Formula & Symmetry & Case & Theory & Remark & Result & measured \\
\hline
SrO$_{2}$ (strontium oxide) & I4/mmm, #139 & - & r2SCAN, harmonic & - & r²SCAN maximum phonon frequency ω$_{max}$ 929 1/cm; lowest phonon frequency at cell-doubling wave vectors from r2SCAN (negative values denote imaginary modes) 17 1/cm; high-to-low edge ratio of the lowest-lying vibrational band gap at the r2SCAN level (1 if no gap opens) 2.3; volumetric heat capacity at 298 K in the harmonic approximation (r2SCAN) 2.541 MJ/(m³·K) & - \\
Mo$_{2}$O$_{3}$ (molybdenum oxide) & R$\bar{3}$c, #167 & - & r2SCAN+rVV10 & - & net magnetic moment μ 0.00 Bohr magnetons per atom & - \\
Dy5Co2Au & I4/mcm & - & DFT-r2SCAN & - & volume per atom 23.0 Å³/atom & - \\
PbZrO$_{3}$ (lead zirconium oxide) & Amm2, #38 & (122) facet & DFT-r2SCAN & - & specific surface energy 1.09 J/m^2 & - \\
Pd$_{8}$In$_{2}$As (palladium indium arsenide) & P4/mmm, #123 & - & DFT-r2SCAN & - & 300 K resistivity of 8-nm-wide square nanowires from r2SCAN, corrected for spin-orbit interaction where applicable 33.9 micro-ohm cm; Drude momentum relaxation time of electrons at room temperature in r2SCAN, with any spin-orbit coupling correction included 26.7 fs; phonon contribution to the resistivity at 77 K from Ziman's formula with the r2SCAN functional and any spin-orbit coupling (SOC) correction 2.24 micro-ohm cm; unscreened free-carrier plasma energy (r2SCAN meta-GGA, any SOC correction included) 3.91 eV; r2SCAN phonon-limited temperature coefficient of resistivity α at room temperature with any correction for spin-orbit coupling 0.351 % per K; resistivity anisotropy ρ$_{max}$/ρ$_{min}$ (r2SCAN, with any spin-orbit correction) 1.60 & - \\
NbVC (niobium vanadium carbide) & P3m1, #156 & - & DFT-r2SCAN & - & r2SCAN electron-phonon resistivity at room temperature in the lowest-resistivity direction 25.20 micro-ohm cm & - \\
ferroelectric orthorhombic ZrO$_{2}$ & - & - & DFT-r2SCAN & - & highest principal lattice thermal conductivity (LTC) at room temperature from an r2SCAN phonon BTE calculation 9.73 W/mK; lattice thermal conductivity enhancement on isotopic purification at room temperature (r2SCAN) 1.01 % & - \\
PbTi(BO3)2 & R-3 & - & an independent-particle absorption spectrum (r2SCAN, shifted to HSE06's gap) & - & computed optical absorption edge minus bandgap 0.19 eV; double refraction for 589 nm light 0.076; real refractive index (589 nm) 2.13 & - \\
Ba$_{3}$Bi$_{2}$TeO$_{9}$ & P$\bar{3}$c1, #165 & - & DFT-HSE06 & - & computed smallest direct gap 3.23 eV & - \\
CrVO$_{4}$-III & - & - & Boltzmann equation in the hybrid HSE06 & without scattering by spins & κ$_{L}$ anisotropy (max/min) at room temperature from the HSE06 phonon BTE 1.12; lowest principal lattice thermal conductivity (LTC) at room temperature from an HSE06 phonon BTE calculation 26.73 W/mK; direction-averaged lattice thermal conductivity κ$_{lat}$ at room temperature from the HSE06 phonon BTE 28.35 W/mK & - \\
Sr$_{4}$V$_{4}$O$_{11}$ (strontium vanadium oxide) & Cmmm, #65 & - & DFT-HSE06 & - & computed smallest direct gap 0.46 eV & - \\
CuMgInTe$_{3}$ (copper magnesium indium telluride) & C222$_{1}$, #20 & - & DFT-HSE06 & - & net magnetic moment μ 0.00 Bohr magnetons per atom & - \\
Sc$_{2}$NiSi (scandium nickel silicide) & Amm2, #38 & - & r2SCAN+rVV10 & - & net magnetic moment μ 0.00 Bohr magnetons per atom & - \\
AgCd2AlS4 & Pmn21 & temperature: 300 & r2SCAN+rVV10 & - & r2SCAN BTE lattice thermal conductivity along c at room temperature 1.59 W/mK & - \\
chalcopyrite ZnGeAs$_{2}$ & - & - & DFT-HSE06 & - & computed smallest direct gap 1.12 eV & band gap 1.15 eV (chalcopyrite, 300 K) \\
Sc$_{2}$MgIr$_{3}$ intermetallic & Cmmm, #65 & - & DFT-r2SCAN & - & formation energy from the elements -0.90 eV per atom & - \\
Nb2FeB2 & P4/mbm & - & DFT-r2SCAN & - & formation energy from the elements -0.67 eV per atom & - \\
LiAcBi intermetallic & P4/nmm, #129 & - & r2SCAN+rVV10 & - & largest atom-resolved magnetic moment 0.11 μ_B; saturation magnetization 0.00 T; absolute spin polarisation at the Fermi level 0.00 %; E(lowest non-FM order) − E(FM) -6 meV per magnetic atom & - \\
SnCuY$_{3}$Se$_{7}$ & P6$_{3}$ & - & phonons at Γ and the response to a field (r2SCAN+rVV10) & - & ε$_{s}$ (AMSET input) 16.5; effective polar optical phonon energy 25 meV & - \\
Hf(CN$_{2}$)$_{2}$ & Pbcn, #60 & - & DFT-r2SCAN & - & highest principal lattice thermal conductivity (LTC) at room temperature from an r2SCAN phonon BTE calculation 2.76 W/mK; lattice thermal conductivity enhancement on isotopic purification at room temperature (r2SCAN) 0.29 % & - \\
Ca6TiO8 & Fm-3m & - & Boltzmann equation in r2SCAN & - & fractional contribution of intermode tunnelling to κ$_{ph}$ at room temperature from the phonon Boltzmann equation in r2SCAN 6.62 %; lattice thermal conductivity anisotropy ratio κ$_{max}$/κ$_{min}$ at room temperature (BTE, r2SCAN) 1.00; minimum principal component of κ$_{ph}$(300 K) from the BTE at the r²SCAN level 7.97 W/mK; ⟨Γ/ω⟩ (phonon BTE, r2SCAN, 300 K) 2.08 %; r2SCAN direction-averaged lattice thermal conductivity κ$_{L}$ at room temperature 7.97 W/mK & - \\
HfZr$_{4}$C$_{5}$ (hafnium zirconium carbide) & I4/m, #87 & - & DFT-r2SCAN & - & formation energy from the elements -1.02 eV per atom & - \\
Ga4AsP3 & Amm2 & - & r2SCAN+rVV10 & - & net magnetic moment μ 0.00 Bohr magnetons per atom & - \\
Li$_{2}$SrBi$_{2}$ intermetallic & P4/nmm, #129 & (112) facet & r2SCAN+rVV10 & - & specific surface energy 0.61 J/m^2 & - \\